First-principles data

crystal & space group & system & method & remark & γ$_{surf}$ [J m-2] \\
\hline
(100)-oriented Ti$_{3}$AuAl$_{2}$ surface & Cmmm & 7.8 Å thick film & r²SCAN+D3(BJ)+SOC & doubtful: it includes the strain energy of another functional's geometry & 2.2 \\
Ti4NbN4 & I4/m & (100) surface, 6.7 Å film & PBEsol & - & 2.5 \\
(100)-oriented ScRhCu$_{2}$ surface & I4/mmm & 3.7 Å thick film & PBEsol & - & 1.8 \\
(11-20)-oriented V$_{3}$Ru$_{4}$Zn surface & R-3m & 6.3 Å thick film & PBEsol & - & 2.8 \\